compound	case	method	remark	result
a free-standing (001) film of 6 cation layers cut from tetragonal (P42/nmc) ZrO2	indexed on a 3.6 × 3.6 × 5.2 Å cell, with 2 HCl taken up on each face per 26 Å² cell	r2SCAN on r2SCAN+rVV10 geometries	not checked against measurements	surface energy (mean of both faces, relative to the crystal and free HCl at 0 K) -0.16 J/m2; energy relative to the bulk monoclinic (P21/c) phase and free HCl at 0 K 36.6 meV per cation; energy of the crystal that it was cut from relative to the bulk monoclinic (P21/c) phase 79.8 meV per cation; energy change from the bare film (per HCl taken up, negative if favorable) -1.246 eV
Pca2_1 Hf0.5Zr0.5O2 (100) slab in vacuum (6 cation layers)	[001] polar axis, layer-by-layer Hf/Zr ordering, biaxial strain ε = -1.5%, adsorbate-free	r2SCAN+rVV10	not checked against measurements	surface energy (mean of both faces, relative to the equally strained crystal) 1.91 J/m2; energy relative to the bulk monoclinic (P21/c) phase without strain 549.3 meV per cation; energy of the equally strained crystal that it was cut from relative to the bulk monoclinic (P21/c) phase without strain 59.1 meV per cation; vacuum level at the polarization's positive face minus that at its negative face -0.20 eV
m-HfO2 (001) slab in vacuum (P21/c, 6 cation layers)	O adatoms bound as peroxide, 1 per 26 Å² on each surface	one-shot HSE06 on r2SCAN+rVV10 orbitals and geometries	not checked against measurements	surface energy (mean of both faces, relative to the crystal and free O2 at 0 K) 1.78 J/m2; energy relative to the bulk monoclinic (P21/c) phase and free O2 at 0 K 488.5 meV per cation; energy change from the bare film (per O added as a peroxide, taking up O2, negative if favorable) 0.271 eV; change in ionisation energy from the bare film (from the bulk band edge, mean of both faces) 0.13 eV